Computed values

Q: What does r²SCAN on r²SCAN+rVV10 geometries give for a surface N atom (bonded to 3 Si; 0.4 Å below the adsorbate-free surface's top heavy atom; N-Si 1.72 to 1.87 Å) beside reacted MoF6 (split into F3Mo (on N) and 3 × F (on Si)) on β-Si<sub>3</sub>N<sub>4</sub> (0001) surface without adsorbates (adsorbed at a surface density of 0.67 × 10¹⁴ per cm²) (remark: the surface is metastable, as it has a lower form; other products may be lower)?
A: The ground-state QTAIM charge of N is -2.24 e and the Bader charge on core-ionised N, counting the hole's positive charge is -1.69 e.